Simulation summary

crystal; symmetry; functional; result; expt.
LiF; #38; r²SCAN+rVV10; formation energy -3.1 eV per atom; LiF (Fm-3m): formation enthalpy -144.7 kcal/mol (298 K)
Pb3Ta4O13; R3m; DFT (PBE); theoretical band gap 3.0 eV; -
Hf₂Ta₂O₉; #2; DFT (r2SCAN); volume 10 Å³ per atom; -
RbLu2F7; Pmmn; r²SCAN+rVV10; theoretical band gap 7.7 eV; -
CoMn2O4; I41/amd; r²SCAN+U; theoretical least direct gap 1.43 eV; -
GaZr2AsS2; P-4m2; DFT (PBE); volume 18 Å³ per atom; -
Cs2LiScI6; R-3m; DFT (r2SCAN); electronic permittivity by r2SCAN 3.91; -
LiTiPdGa; F-43m; r²SCAN+rVV10; "density 6.85 g/cm³; energy above competing phases -45 meV/atom; cohesive energy 4.10 eV/atom"; -
KFeF3; Cmmm; r²SCAN+U; "spin polarisation of a current along its best direction 0.0 %; largest altermagnetic splitting 0.00 eV; mean altermagnetic splitting 0.000 eV"; -
Ba₂TiO₄; #63; hybrid DFT (HSE06); theoretical least direct gap 3.84 eV; -
Ra₂WMoO₆; #139; r²SCAN+U; volume 14 Å³ per atom; -
GdSbTe; #129; r²SCAN+rVV10; magnetic moment 0.0 μB per atom; -
Li2CuAuO4; Fmmm; DFT (r2SCAN); "density 6.22 g/cm³; cohesive energy 3.78 eV/atom"; -
CaSiF₆; #148; PBE0; theoretical band gap 10.5 eV; -
P₂O₅; #4; r²SCAN+rVV10; bulk modulus 31 GPa; P2O5 (amorphous): bulk modulus 25.3 GPa
MoGeSb; #59; DFT (r2SCAN); formation energy 0.0 eV per atom; -